First-principles data

DFT (r2SCAN) run on Hg impurity at the Σ7 (321)[-111] symmetric tilt grain boundary of face-centered cubic Al, on an Al site at a distance of 0.5 Å from the grain boundary plane, 1 solute atom per 1.19 nm² of boundary (remark: this method missed its lab check) finished: dopant or impurity segregation energy, bulk Al substitutional site as zero (negative if trapped) = -0.52 eV